{"formula": "La4N2Se3", "sg": "Pnma", "xc": "r²SCAN+SOC", "valence spin splitting [meV]": 0.00, "valence spin splitting coefficient α [eV Å]": 0.00, "conduction spin splitting [meV]": 0.00, "conduction spin splitting coefficient α [eV Å]": 0.00}
{"formula": "NaPu4O12", "sg": "P-1", "xc": "r²SCAN+U", "magnetisation [T]": 0.29}
{"formula": "Ni7Zn3", "sg": "C2/m", "xc": "r²SCAN", "states at the Fermi level per eV per atom of its element (Ni 3d)": 0.69, "states at the Fermi level per eV per atom of its element (Zn 3d)": 0.016}
{"formula": "YMnC2", "sg": "P63/mmc", "xc": "r²SCAN", "field gradient Vzz (Y) [×10²¹ V/m²]": -1.11, "field gradient's asymmetry (Y)": 0.00, "field gradient Vzz (Mn) [×10²¹ V/m²]": -1.45, "field gradient's asymmetry (Mn)": 0.00, "quadrupole coupling size (Mn) [MHz]": 11.6, "highest NQR line (Mn) [MHz]": 3.47}
{"formula": "YIrPdGe2", "sg": "I-4m2", "xc": "r²SCAN", "elastic constant (C11) [GPa]": 194, "elastic constant (C12) [GPa]": 81.7, "elastic constant (C13) [GPa]": 126, "elastic constant (C33) [GPa]": 218, "elastic constant (C44) [GPa]": 58.7, "elastic constant (C66) [GPa]": 20.1}
{"formula": "Pb2(C2O4)Br2", "sg": "C2/m", "xc": "HSE06", "calculated band gap [eV]": 3.8}
{"formula": "Ag2Au3Zn4", "sg": "C2/m", "xc": "r²SCAN", "formation energy [eV/atom]": -0.2}
{"formula": "Cs2CaSnF6", "sg": "Fm-3m", "xc": "r²SCAN+SOC", "valence spin splitting [meV]": 0.00, "valence spin splitting coefficient α [eV Å]": 0.00, "conduction spin splitting [meV]": 0.00, "conduction spin splitting coefficient α [eV Å]": 0.00}
{"formula": "BaCaMg2Ge2", "sg": "P-3m1", "xc": "r²SCAN", "resistivity times mean free path along worst axis [×10⁻¹⁶ Ω m²]": 124}
{"formula": "Nb2Cr3Ga", "sg": "R-3m", "xc": "r²SCAN", "states at the Fermi level [per eV per atom]": 0.58}
{"formula": "MgRh2In", "sg": "Fm-3m", "xc": "r²SCAN", "reflectance (450 nm) [%]": 51, "reflectance (550 nm) [%]": 55, "reflectance (633 nm) [%]": 54, "reflectance (650 nm) [%]": 54}
{"formula": "Hf5PdSn3", "sg": "P63/mcm", "xc": "r²SCAN", "permittivity at 633 nm (ε1)": 3.4, "permittivity at 633 nm (ε2)": 19}
{"formula": "K2NaNpCl6", "sg": "P21/c", "xc": "r²SCAN+rVV10", "magnetisation [T]": 0.16}
{"formula": "rock-salt ScAs", "sg": "Fm-3m", "xc": "r²SCAN", "remark": "metallic, and in good metals electrons carry most of the heat", "electronic thermal conductivity by Wiedemann Franz at 300 K [W/(m K)]": 41, "bulk over shear modulus": 1.50, "longitudinal sound speed [km/s]": 5.99, "transverse sound speed [km/s]": 3.56, "mean sound speed [km/s]": 3.94, "Debye temperature [K]": 428, "minimum lattice thermal conductivity [W/(m K)]": 0.97}
{"formula": "NiAu2Sn4", "sg": "R-3m", "xc": "r²SCAN", "plasma frequency [eV]": 5.74, "rms Fermi velocity [×10⁵ m/s]": 7.62, "resistivity times mean free path [×10⁻¹⁶ Ω m²]": 12.4, "lowest plasma frequency [eV]": 5.04, "highest plasma frequency [eV]": 6.06, "resistivity times mean free path along best axis [×10⁻¹⁶ Ω m²]": 11.0}
{"formula": "K4Sm3TbTe8", "sg": "R-3m", "xc": "r²SCAN+rVV10", "nearest neighbours (Tb–Te) [Å]": 3.11, "nearest neighbours (Sm–Te) [Å]": 3.14, "nearest neighbours (K–Te) [Å]": 3.48}